4H-SiC, C_i-C_i associate, spin magnetic moments of 1 and 0 μB in charge states +1 and 0, respectively; DFT (r2SCAN) (remark: this method missed its lab check); trap level Et − Ev (+/0): 0.52 eV; trap depth Ec − Et (+/0): 2.09 eV